{"formula": "4H polytype of SiC (P6₃mc) with tin substituted for 6.25% of its silicon atoms (3.0×10²¹ dopants per cm³)", "case": "dopants: neutral and periodic, site: hexagonal, neighbors: 4 C, lattice: undoped r2SCAN, site symmetry: 3m, SOC: off", "xc": "TASK on r2SCAN geometries", "remark": "the same calculation in HSE06 missed its lab check; another form is close in energy, and other methods may prefer it; other states lie between the host-like edges", "calculated doping-induced band gap change between the host-like band edges [eV]": -0.064}
{"formula": "Al-doped Ge (Fd-3m, 8.1×10²⁰ cm⁻³, 1.85 at.% substitutional Al)", "case": "non-SOC calculation, ordered array of neutral impurities, host at its undoped r2SCAN lattice constants, conduction band edge defined at L", "xc": "DFT (r2SCAN)", "remark": "the same calculation in HSE06 missed its lab check; the band edge that is followed isn't the host's outermost in this method", "calculated doping-induced band gap change between the host-like band edges [eV]": -0.011}